crystal  case  functional  remark  O K-edge XAS peak cross-section (1st of 2 peaks) [Mb]  cross section at the 2nd of 2 maxima in the O K-edge NEXAFS [Mb]
melt-quenched amorphous InGaZnO4 (quench rate 3 K/ps)  O atom (neighbours Ga at 1.94 Å (which has 5 O), Ga at 1.99 Å (5 O), In at 2.24 Å (5 O), In at 2.30 Å (6 O); 1.74 Å from the defect) at an O vacancy (charge +2; the missing O was bonded to 3 Ga; nearest metals Ga at 1.7 Å, Ga at 2.1 Å, Ga at 2.7 Å, Ga at 2.7 Å and In at 3.3 Å), spectral broadening 1 eV, measured ZnO peak used as the energy calibration standard  r2SCAN with half a core hole  not checked against measurements; a learned potential made the glass; includes a lasting rearrangement of the glass  1.23  0.99